Q: What does rSCAN give for tetragonal Sc₂AgCuS₄ (I-4) (1 + 1 superlattice) (remark: doubtful)?
A: The orientationally averaged effective hole mass (harmonic average) is 1.690 m0.

Q: What does r2SCAN meta-GGA give for tetragonal Ga₂SSe₂ (I4₁md)?
A: The orientationally averaged effective hole mass (harmonic average) is 0.447 m0 and the median of the energy distribution of optical transitions is 5.994 eV.

Task: estimate the DFT (PBEsol) result for orthorhombic MgGeSbAs (I2₁2₁2₁) (3 + 3 superlattice).
Answer: orientationally averaged effective hole mass (harmonic average) 0.089 m0

Q: What does r2SCAN meta-GGA give for rhombohedral Au₃Rb₂CsAs₂ (R-3m)?
A: The orientationally averaged effective hole mass (harmonic average) is 0.621 m0.

Q: What does HSE06 hybrid DFT give for trigonal CaSrO₂ (P-3m1) (3 + 3 superlattice)?
A: The orientationally averaged effective hole mass (harmonic average) is 1.051 m0.

Q: What does WC give for CeSnO4 (P4/mmm) (1 + 1 superlattice) (remark: doubtful)?
A: The orientationally averaged effective hole mass (harmonic average) is 1.341 m0.

Task: estimate the HSE06 hybrid DFT result for BaMgPH (P3m1).
Answer: orientationally averaged effective hole mass (harmonic average) 0.589 m0

Task: estimate the DFT (PBEsol) result for cubic NbGaSrBaO₆ (F-43m) (1 + 1 superlattice) (remark: doubtful).
Answer: orientationally averaged effective hole mass (harmonic average) 1.214 m0

Q: What does r2SCAN meta-GGA give for rhombohedral zinc cyanamide (ZnCN₂) (R-3m) (remark: doubtful)?
A: The orientationally averaged effective hole mass (harmonic average) is 0.877 m0.

Task: estimate the rSCAN result for orthorhombic Cd₂HgMgSe₄ (P222₁) (2 + 2 superlattice).
Answer: orientationally averaged effective hole mass (harmonic average) 0.270 m0

Q: What does rSCAN give for trigonal MgCaSrH₆ (P3m1) (1 + 1 superlattice)?
A: The orientationally averaged effective hole mass (harmonic average) is 0.489 m0.

Task: estimate the MS0 result for monoclinic Bi₂Ga₂SeS (P2/m) (2 + 2 superlattice).
Answer: orientationally averaged effective hole mass (harmonic average) 0.185 m0